monoclinic Cu1 Ga5 Te8 (C2, #5), Se_Te defect (site 1 of 4), 1 in every 24 substituted / r2SCAN / substitution energy E_sub -0.3 eV
tetragonal Si9 Sn1 (I-4, #82), neutral Sn_i defect, supercell size: 30 atoms, chemical potential limit: Sn-rich / TPSS (remark: doubtful: it includes the strain energy of another functional's geometry) / formation energy 4.1 eV
Ti6Ni7 (R-3m), neutral Ti vacancy (15-fold site), 52-atom cell / HSE06 / mean density of states in a window of roughly ±0.4 eV centred on EF 0.667 states/eV per atom
Mg2Ga2S2Se3 (P-3m1), sheet, 2 layers / r²SCAN+D3(BJ) / conduction-band effective mass 0.15 m0
Hf3Co2CuAu2 (Ama2) / r²SCAN+rVV10 (remark: doubtful: it includes the strain energy of another functional's geometry) / energy of mixing ΔE_mix (reference states: Hf3Co2Au3 and Hf3Co2Cu3, both in space group P-62m) -9.466 meV per atom
tetragonal Mn3 Nb2 Ti1 (P4/mmm, #123), (1 1 0) face, slab thickness = 4.2 Å / AM05 / total magnetic moment per atom 0.6 μB/atom
tetragonal Au1 Ba1 Mg2 Si1 (I4mm, #107) / WC (remark: doubtful: it includes the strain energy of another functional's geometry) / E_f -0.5 eV per atom
monoclinic Ge2 Hf3 Ni2 Si2 (Cm, #8) / r2SCAN / mean density of states in a window of roughly ±0.4 eV centred on EF 0.365 states/eV per atom / energy of mixing ΔE_mix (reference states: Hf3Ni2Si4 and Hf3Ni2Ge4, both in space group C2/m) 10.73 meV per atom
Cr8 Ru5, (10-11) film, thickness of about 8 Å, with substitution of the outermost Cr by Mo / HSE06 / mean density of states in a window of roughly ±0.2 eV centred on EF 0.682 states/eV per atom
rhombohedral N2 Zr3 (R3m, #160), (11-20) face, slab thickness = 6.4 Å / LDA / E_vac − EF 3.5 eV
Rb2TeCl2Br4 (I4/m), (101) surface, 18.3 Å film / r2SCAN / ionization energy 6.2 eV
rhombohedral Al2 La1 Mg1 Pt4 (R-3m, #166) / PBEsol / E_f -1.0 eV per atom
cubic Ga1 Ni1 Pd1 Sc1 (F-43m, #216), (1 1 0) face, slab thickness = 8.7 Å / PBEsol / mean density of states in a window of roughly ±0.2 eV centred on EF 0.601 states/eV per atom
monoclinic S1 Se1 Te2 Zr2 (Pm, #6), sheet, layer number N = 1 / HISS+SOC (remark: doubtful: this k-mesh is coarse for a metal) / ionization energy 5.1 eV
monoclinic Co1 Pt1 Se4 (C2/m, #12), sheet, layer number N = 1 / r²SCAN+rVV10 / cleaving energy 0.7 J m⁻²
monoclinic Al1 Ga2 N3 (Cc, #9), Mn_Al defect, 1 in every 6 substituted / r2SCAN / cell parameter a 9.480 Å / b-axis lattice constant 5.494 Å / unit-cell edge length c 6.046 Å / mean distance between the dopant and its 4 nearest neighbours 1.967 Å / volume change per atom 0.786 %
HgTl (Pm-3m), (110) surface, 8.0 Å film / optB86b-vdW / E_vac − EF 4.0 eV
BaSb3 (C2/m), Ge substituting for Sb (3-fold site), 1 in 24 / HSE06 / mean density of states in a window of roughly ±0.4 eV centred on EF 0.114 states/eV per atom
tetragonal Pt2 Sr1 Zr1 (P4/mmm, #123) / PET-MAD-S 1.6 (machine-learned potential) / E_f -1.0 eV per atom
Re2STe3 (P-1), sheet, 2 layers / r²SCAN+D3(BJ) / conduction-band effective mass 1.45 m0
orthorhombic N2 Nb1 O1 Y1 (Ima2, #46) / PBEsol / V/N 12 Å3/atom
tetragonal Ga1 Ni14 V1 (P4/mmm, #123), neutral H_i defect, 32 atoms per supercell / r2SCAN (remark: doubtful) / displacement d_max of the most displaced host atom 0.037 Å
Ti2Mo3S10 (Cm), sheet, 2 layers / r²SCAN+D3(BJ) / E_vac − EF 6.2 eV
ThSi2-type YSi2 (I41/amd, #141), Ga_Si defect, 1 in every 36 substituted / optB88-vdW / mean density of states in a window of roughly ±0.4 eV centred on EF 0.428 states/eV per atom